Simulation summary

Compound & Symmetry & Theory & Remark & ΔE$_{f}$ [eV atom⁻¹] \\
\hline
calcium magnesium tungsten selenide (CaMgW$_{2}$Se$_{8}$) & I-4, no. 82 & AM05 & doubtful: it includes the strain energy of another functional's geometry & -0.43 \\